Crystal & Symmetry & Case & Theory & Remark & Result \\
\hline
a-InGaO (In:Ga = 1:1) & - & H on metal at an O vacancy holding one H (charge +1) & LAK on r2SCAN geometries & such values missed their lab check, which had only other elements; a learned potential made the glass; some sites include a lasting rearrangement of the glass & mean magnitude of the ²H quadrupolar coupling constant C_Q over 12 sites 0.069 MHz; minimum magnitude of the ²H quadrupolar coupling constant C_Q over 12 sites 0.040 MHz; upper end of the range of ²H C_Q magnitudes at 12 sites 0.086 MHz; 1σ dispersion in the magnitude of C_Q (e²qQ/h) for ²H over 12 sites 0.016 MHz; size of the quadrupole coupling C_Q of ²H (mean over the 3 sites where it's bonded to 2 In) 0.056 MHz; size of the quadrupole coupling C_Q of ²H (mean over the 7 sites where it's bonded to 1 In and 1 Ga) 0.076 MHz \\
pristine Cu(111) & - & C atom (bonded to O and W, and to Cu of the surface; one of 2 alike) of intact adsorbed W(CO)6, surface coverage 1.14 nm⁻² & r2SCAN+rVV10 & at best metastable, as a reacted form is lower & bond length d(C-O) 1.18 Å; bond length d(C-W) 2.21 Å; C–Cu(surf) bond length 1.97 Å; height above the topmost non-hydrogen atom of the adsorbate-free surface 1.9 Å \\
pristine W(110) & - & surface W atom (bonded to H and 10 W; level with the adsorbate-free surface's top heavy atom; one of 3 alike) beside reacted HF (split into F (on W) and H (on W)), surface coverage 0.88 nm⁻² & r2SCAN ΔSCF on r2SCAN+rVV10 geometries & its lab check passed, but had no case like this; other products may be lower & Fermi-referenced W 4f7/2 XPS binding energy calibrated to a single measured peak 31.21 eV; W 4f7/2 binding energy shift relative to the substrate peak -0.18 eV; initial-state W 4f7/2 chemical shift referenced to the substrate signal -0.01 eV; final-state relaxation term in BE(W 4f7/2) − BE(substrate W 4f7/2) -0.17 eV \\
hexagonal La$_2$O$_3$ & - & Va$_{\mathrm{La}}$ center, net magnetization 1 μB (q = -2), 0 μB (q = -3) & r²SCAN & one charge is never the lowest (negative U); the host also self-traps holes; such energies were too low in their lab check & Franck-Condon photoionization energy for hole release from charge -2 1.58 eV \\
4H-SiC & P6$_3$mc, no. 186 & Al$_{\mathrm{Si}}$-Va$_{\mathrm{C}}$ pair, 4H polytype, charge -2, spin 1/2, on the hexagonal site of Si and the quasi-cubic site of C, about Cs symmetry, nucleus: Al with 3 C at 2.05 to 2.11 Å and 1 Si at 2.64 Å, part of the defect, 2.74 Å from the atom with the most spin & r2SCAN on HSE06 geometries & the isotropic part lacks core polarization & isotropic hyperfine parameter a for ²⁷Al -22.6 MHz; ²⁷Al anisotropic hyperfine constant b (A∥ = a + 2b) 4.98 MHz \\
unpassivated silicon (100) in the p(2×2) tilted-dimer structure & - & surface Si atom (bonded to H and 3 Si; 0.3 Å below the adsorbate-free surface's top heavy atom) beside reacted H2Se (split into HSe (on Si) and H (on Si)), surface coverage 0.85 nm⁻² & r2SCAN+rVV10 & other products may be lower & bond length d(Si-H) 1.49 Å; shortest Si–Si bond length 2.35 Å; longest Si–Si bond length 2.38 Å \\
amorphous SiO$_2$ after drying, with 1.4 free OH/nm² and exposed, strained Si centers & - & C atom (bonded to H, 2 C and Hf; one of 5 alike) of intact adsorbed HfCp(NMe2)3, surface coverage 0.69 nm⁻² & r2SCAN+rVV10 & one small patch, and a learned potential made the glass; the surface is metastable, as it has a lower form; partly dissociated, with a bond stretched by over 18% & bond length d(C-H) 1.08 Å; shortest C–C bond length 1.41 Å; longest C–C bond length 1.42 Å; bond length d(C-Hf) 2.57 Å; height above the topmost non-hydrogen atom of the adsorbate-free surface 2.8 Å \\
O vacancy with added H near the amorphous Al$_2$O$_3$/amorphous In$_3$GaZn$_2$O$_8$ interface & - & a-Al$_2$O$_3$ side of interface 2, d = 0.4 Å & HSE06 & one site in one model; a nearby site is lower; a lower state of another sort isn't counted; includes a wider rearrangement of the stack; a lower structure may be missing; the passivant doesn't stay bonded at the defect; its depth differs with its charge; not checked against measurements & H dissociation energy to interstitial H 5.8 Å into a-Al$_2$O$_3$, E$_F$ at the VBM of a-In$_3$GaZn$_2$O$_8$ -0.26 eV; binding energy (positive if bound) relative to interstitial H 5.8 Å into the amorphous Al$_2$O$_3$, Fermi level at mid-gap of amorphous In$_3$GaZn$_2$O$_8$ -0.26 eV \\
ruthenium adatom on hafnium (0001) & - & - & RPBE & the same calculation in r2SCAN+rVV10 missed its lab check on metal adatoms; the slab's magnetism may be an artefact & energy of adsorption from the free atom (negative for stable adsorption) -6.224 eV \\
gas-phase dissociative electron attachment e⁻ + CuEt → Cu⁻ + C2H5 & - & - & CCSD(T)//ωB97X-D3(BJ) & not checked against measurements & thermodynamic threshold (T = 0 K) 1.09 eV \\
gaseous SnMe2I2 & - & name: diiododimethyltin & ωB97X-D3(BJ) & - & Hirshfeld charge on Sn 0.43 e; net Hirshfeld charge of each methyl (CH3) ligand -0.07 e; net charge on each I atom from Hirshfeld population analysis -0.15 e \\
a-HfO$_2$ with an OH site density of 6.7 sites/nm² & - & reaction [C4H9S]* + HfCp2Me2 → Me* + [C4H9S]Hf(C5H5)2Me (HfCp2Me2 = bis(cyclopentadienyl)dimethylhafnium) at a full inhibitor layer of butanethiol (bound by BuSH + OH* → C4H9S* + H2O; 3.3 per nm²), less one molecule per cell,, 1.19 nm² surface unit cell & r2SCAN+rVV10 & not checked against measurements; an unconfirmed saddle; one patch of a glass that a learned potential made & transition-state energy relative to the separated reactants 0.37 eV; E$_a$ from the adsorbed state 1.18 eV \\
TiO$_2$(101) (anatase, clean surface) & - & ordered monolayer of the alcohol C4H10O (R-OH → RO* + H*, R = butyl, H* on a surface anion), packing density 3.45 molecules/nm², 2 per supercell & r2SCAN+rVV10 on rev-vdW-DF2 geometries & this kind of calculation missed its lab check; such changes were mostly too negative; protons moved, so the layer isn't quite the equation's product & coating-induced vacuum level shift without band bending -1.75 eV \\
c-BN & - & Al$_{\mathrm{i}}$ center, defect charge +3, carrier-phonon scattering not included & PBEsol (partly with r2SCAN force constants) + T-matrix and Boltzmann transport & the same calculation in r2SCAN missed its lab check on dopants that give free carriers; the defect's scattering is probably a little low & lattice thermal conductivity at 300 K for a defect concentration of 1 × 10¹⁷ cm⁻³ 864 W/(m K); phononic thermal conductivity at 300 K with 1 × 10¹⁸ defects per cubic centimeter 829 W/(m K); k$_L$ (300 K, defect conc. 1e19 cm⁻³) 631 W/(m K); κ$_L$ at 300 K with 1 × 10²⁰ defects/cm³ 293 W/(m K); lattice thermal conductivity κ$_L$ (300 K, 1e21 defects/cm³) 105 W/(m K) \\
bixbyite In$_2$O$_3$ & - & H$_{\mathrm{i}}$-O$_{\mathrm{i}}$ pair, global-minimum configuration found for each charge state & DD-r2SCAN & not checked against measurements & lowest of the three principal elastic dipole components, charge +1, Fermi level pinned to the VBM (positive = lattice dilation) 10.0 eV; intermediate principal value of the elastic dipole tensor (positive = expansive) for charge state +1, Fermi level at the VBM 12.7 eV; largest eigenvalue of the defect force-dipole tensor at charge +1, with the Fermi level at the valence band edge (positive when the defect expands the lattice) 15.9 eV \\
gas-phase abstraction reaction of SiBr$_4$ with CH$_3$ to give SiBr$_3$ and CH$_3$Br & - & - & r2SCAN-D4//ωB97X-D3(BJ) & the same calculation in ωB97M-V missed its lab check on activation energies; the saddle lies below the separated products & enthalpic barrier at 298 K from infinitely separated reactants along the doublet reaction path 67.8 kJ/mol \\
melt-quenched amorphous InGaZnO$_4$ (quench rate 3 K/ps) & - & O atom (neighbours Zn at 1.95 Å (which has 4 O), Zn at 1.96 Å (4 O), In at 2.07 Å (4 O); 2.32 Å from the defect) at an O vacancy (charge +1; the missing O was bonded to 1 In, 1 Ga and 2 Zn; nearest metals Ga at 1.8 Å, Zn at 1.9 Å, In at 2.5 Å, Zn at 2.8 Å and Ga at 3.6 Å) & LAK on r2SCAN geometries & a learned potential made the glass; it may ionize in a larger cell; this form is never the stable one in HSE06 & atomic s spin population ρ$_s$ in the PAW sphere 0.009 electrons; p component of the local spin magnetization in the PAW sphere 0.067 electrons \\
amorphous mixed oxide of indium, gallium and zinc in the atomic proportions 2:2:1 & - & In atom (bonded to 6 O; to 5 O without the defect; 3.30 Å from the defect) at interstitial H (charge -1; as H on metal; nearest metals Zn at 1.9 Å, In at 1.9 Å, In at 2.1 Å, In at 3.2 Å and In at 3.3 Å) & HSE06 on r2SCAN geometries & such values missed their lab check, which had only other elements; a learned potential made the glass; usually not the lowest form at this charge & QCC C_Q for In-115 -170 MHz \\
the reaction C2H6* → 2 CH3* on Rh(111) & - & - & harmonic transition-state theory on r2SCAN+rVV10//rev-vdW-DF2 & the same calculation in rev-vdW-DF2 missed its lab check on barriers; the slab's lower magnetic state isn't used & base-10 logarithm of the forward reaction rate constant in s⁻¹ at 200 °C -7.9; base-10 logarithm of the forward reaction rate constant in s⁻¹ at 300 °C -4.6; base-10 logarithm of the forward reaction rate constant in s⁻¹ at 400 °C -2.2; log10 of the reverse reaction rate per site in s⁻¹ at unit coverages and 300 °C -4.4; log10 of the fraction of gas-phase collisions with the surface that lead to reaction at 300 °C -15.2 \\
Ti replacing Ni at the Σ9 (221) symmetric tilt boundary about [1$\bar{1}$0] in CsCl-type NiAl & - & Ni-site substitution at the loosest site, GB area per solute 0.74 nm² & r²SCAN & not checked against measurements & energy change on moving the solute from a substitutional site in bulk NiAl to the segregation site -0.54 eV \\
In substituting for one Al atom at a depth of 1.1 Å in Al-terminated Al$_3$Ti(110) & - & - & BEEF-vdW on rescaled rev-vdW-DF2 geometries & the same calculation in rev-vdW-DF2 missed its lab check on pure metals & formation energy of substitutional In at the Al site relative to InH$_3$(g) − 3/2 H$_2$(g) and Al(s) -1.41 eV \\
amorphous In-Zn oxide (In:Zn = 5:1) & - & metal atom (of those within 4 Å) whose 1s level changes most at an O vacancy (charge +2) & HSE06 ΔSCF on r2SCAN geometries & not checked against measurements; a learned potential made the glass; without the cell's charged background, about 0.2 eV higher per unit of positive charge; some sites aren't minima in HSE06; some sites include a lasting rearrangement of the glass & In 3d BE shift vs. the defect-free film's In mean (average of 7 In sites) 0.44 eV; In 3d CLS (min. of 7 In sites, site BE minus average In BE in the defect-free film) -0.06 eV; ΔBE(In 3d) relative to the In mean in the defect-free film (max of 7 In sites) 0.65 eV \\
the aqueous cleavage of the Si-Si bond of Si(OH)3-SiH3 (a cluster model of silicon) by water & - & 6 further explicit waters, in pure water, associative path & PBE0-D3(BJ)/SMD//B3LYP-D4 & this method missed its lab check & effective activation Gibbs energy at 25 °C (maximum rise above the lowest preceding minimum, reactants included) 83.8 kJ/mol; base-10 logarithm of the per-bond Eyring rate (s⁻¹) in neat water at 25 °C -1.9 \\
w-Al$_{0.83}$Sc$_{0.17}$N:La with La at 12.5% of cation sites & - & stress-free, Al$_{34}$Sc$_8$La$_6$N$_{48}$ SQS supercell, one configuration, monodomain & r2SCAN+rVV10 & not checked against measurements & piezoelectric stress coefficient e$_{33}$ 2.08 C/m2; piezoelectric stress coefficient e$_{31}$ -0.64 C/m2; piezoelectric stress coefficient e$_{15}$ -0.48 C/m2; clamped-film piezoelectric coefficient e$_{31}$,f -1.64 C/m2 \\
wz-GaN:Sr,Hf with 25% Sr and 25% Hf as percentages of all cation sites & - & fully relaxed, single Ga$_{24}$Sr$_{12}$Hf$_{12}$N$_{48}$ SQS & r²SCAN & not checked against measurements & electromechanical coupling coefficient k_t² 9.5 % \\
cleavage of the BO–OH bond in gas-phase BO(OH) & - & - & PBE0-D3(BJ)//ωB97X-D3(BJ) & not checked against measurements & bond dissociation energy D_0 6.05 eV \\
gaseous IrCl3⁺ & - & doublet, cation of: iridium trichloride & PBE0-D3(BJ)//ωB97X-D3(BJ) & a ground state's spin is unsure & E$_{el}$(quartet) − E$_{el}$(doublet) 0.02 eV \\
polar orthorhombic ZrO$_2$ (space group 29) with cation-site Ga at 12.5% and compensating O vacancies on 3.12% of the O sublattice & - & (111) film, +2% biaxial strain, Zr$_{28}$Ga$_4$O$_{62}$ SQS cell, single domain, axis 1 = long axis, axis 3 ∥ P (fluorite reference) & r2SCAN+rVV10 & not checked against measurements; the polar phase is strongly distorted & piezoelectric stress coefficient e$_{33}$ -0.89 C/m2; piezoelectric stress coefficient e$_{31}$ -0.95 C/m2; piezoelectric stress coefficient e$_{32}$ -0.97 C/m2; piezoelectric stress coefficient e$_{15}$ -0.11 C/m2; piezoelectric stress coefficient e$_{24}$ 0.87 C/m2 \\
gas-phase ion-pair formation e⁻ + GaHEt2 → GaHEt⁺ + C2H5⁻ + e⁻ & - & - & ωB97M-V//ωB97X-D3(BJ) & not checked against measurements & thermodynamic threshold (T = 0 K) 9.52 eV \\
gaseous Cu(acac)(PF3) & - & name: (acetylacetonato)(trifluorophosphine)copper & r2SCAN-D4//ωB97X-D3(BJ) & not checked against measurements; an electronic state is unsure & vertical IP 7.96 eV \\
a-Ta$_2$O$_5$ & - & reaction Ta-O + HF → Ta-F + H-O of one molecule with one Ta-O bond, at a typical Ta–O–Ta linkage of 145°, breaking bond 1.84 Å, target Ta bonded to 6 O, leaving O to 2 Ta & PBE0-D3(BJ) on r2SCAN+rVV10 geometries & a learned potential made the glass; the attacked bond doesn't fully break; a higher saddle may lie on the way & calculated HOMO–LUMO gap of the transition-state cell at Γ 5.50 eV \\
formation of CH$_3$NCCH* and H* from adsorbed CH$_3$NCCH$_2$ on (010)-oriented ScSi with Sc/Si surface termination (Miller indices for c < a < b) & - & - & harmonic transition-state theory on rev-vdW-DF2 & this method missed its lab check on barriers & base-10 logarithm of the forward reaction rate constant in s⁻¹ at 200 °C 5.5; base-10 logarithm of the forward reaction rate constant in s⁻¹ at 300 °C 6.8; base-10 logarithm of the forward reaction rate constant in s⁻¹ at 400 °C 7.8; log10 of the reverse reaction rate per site in s⁻¹ at unit coverages and 300 °C 4.5; log10 of the fraction of gas-phase collisions with the surface that lead to reaction at 300 °C 0.0 \\